DFT results

| crystal | space group | theory | remark | enthalpy of mixing ΔH_mix from the P3m1 end members Pb3Sn3S4Se2 and Pb3Sn3S4Te2 [meV per atom] |
|---|---|---|---|---|
| Pb3Sn3S4TeSe | Cm, no. 8 | DFT (LDA) | doubtful: it includes the strain energy of another functional's geometry | 4.649 |